Calculations on a surface Al atom (bonded to 5 O, and to N of the adsorbate; 1.9 Å below the adsorbate-free surface's top heavy atom) beside intact adsorbed HNMe2 on amorphous Al2O3 with 7.2 OH per nm² (coverage 0.90 per nm²) with r2SCAN on r2SCAN+rVV10 geometries (remark: one small patch, and a learned potential made the glass; the surface is metastable, as it has a lower form) yield a Bader charge of Al (ground state) of 2.51 e and a Bader charge of Al (with the core hole, counting its charge) of 2.92 e.
Calculations on a surface Al atom (bonded to 6 Ni and 3 Al, and to O of the adsorbate; 0.1 Å above the adsorbate-free surface's top heavy atom; one of 3 alike) beside reacted O3 (split into 3 × O (on Al and Ni)) on clean NiAl(110) (coverage 1.08 per nm²) with r2SCAN on r2SCAN+rVV10 geometries (remark: other products may be lower) yield a Bader charge of Al (ground state) of 1.89 e and a Bader charge of Al (with the core hole, counting its charge) of 0.76 e.
With r²SCAN, we obtain for Si replacing Al next to O replacing N in 2H-aluminum nitride (charge 0, atom: Al with 1 O at 1.81 Å and 3 N at 1.89 to 1.91 Å, 1.8 Å from the defect) a Bader charge of Al (ground state) of 2.41 e and a change in the Bader charge of Al (from the perfect crystal) of 0.01 e.
With r²SCAN, we obtain for Al on Ru's site at the antiphase boundary on (110) in RuAl in Pm-3m (with a shift of 1/2[1-11], after sliding sideways from the ideal structure) a Bader charge of Al (on the site nearest the fault plane) of 1.32 e, a distance from Al to its nearest atom (on the site nearest the fault plane) of 2.617 Å, a Bader charge of Al (far from the fault) of 0.81 e, a distance from Al to its nearest atom (far from the fault) of 2.715 Å and a relaxation volume (far from the fault) of 2.9 Å³.